We ran LDA on AlPOTeSe2 (P1) and found that its mean electronic dielectric constant ε∞ is 6.306 and its directionally averaged long-wavelength refractive index is 2.511.

When lithium orthoarsenate (No. 121) is calculated with r²SCAN+D3(BJ), the mean electronic dielectric constant ε∞ is 2.682, the directionally averaged long-wavelength refractive index is 1.638 and the birefringence (ne − no) is 0.009.

We ran r²SCAN+D3(BJ)-ATM on lanthanum orthoniobate (No. 12) and found that its mean electronic dielectric constant ε∞ is 4.131 and its directionally averaged long-wavelength refractive index is 2.033. When LaNbO4 (C2/c) is measured, the refractive index is 2.105 (at 589 nm, middle principal value).

When La2Sc3In2N7 (R3m) is calculated with r2SCAN (remark: doubtful), the mean electronic dielectric constant ε∞ is 9.474 and the directionally averaged long-wavelength refractive index is 3.078.

When NaPdPS4 (I4/mcm) is calculated with r2SCAN, the mean electronic dielectric constant ε∞ is 5.183 and the directionally averaged long-wavelength refractive index is 2.277.

We ran r2SCAN on BaSrScSbO6 (No. 8) and found that its mean electronic dielectric constant ε∞ is 4.044 and its directionally averaged long-wavelength refractive index is 2.011.

We ran AK13 on NaAsTe2 (No. 160) and found that its mean electronic dielectric constant ε∞ is 13.99 and its directionally averaged long-wavelength refractive index is 3.741.

When tetragonal scheelite lutetium orthoniobate is calculated with r²SCAN+D3(BJ), the mean electronic dielectric constant ε∞ is 4.590, the directionally averaged long-wavelength refractive index is 2.143 and the birefringence (ne − no) is -0.078.

When CuGaC4P3N (No. 160) is calculated with r²SCAN+D3(BJ)-ATM, the mean electronic dielectric constant ε∞ is 3.448, the directionally averaged long-wavelength refractive index is 1.857 and the birefringence (ne − no) is -0.247.

We ran N12 on ordered Sr0.5Ca0.5BiO3 (No. 146) and found that its mean electronic dielectric constant ε∞ is 4.869, its directionally averaged long-wavelength refractive index is 2.207 and its birefringence (ne − no) is 0.019.

When Rb2PdF2I2 (No. 25) is calculated with r2SCAN (remark: doubtful), the mean electronic dielectric constant ε∞ is 3.194 and the directionally averaged long-wavelength refractive index is 1.787.

When bismite (bismuth trioxide) is calculated with r²SCAN+D4, the mean electronic dielectric constant ε∞ is 5.918 and the directionally averaged long-wavelength refractive index is 2.433. In experiments on it, the refractive index is 2.45 (at 589 nm).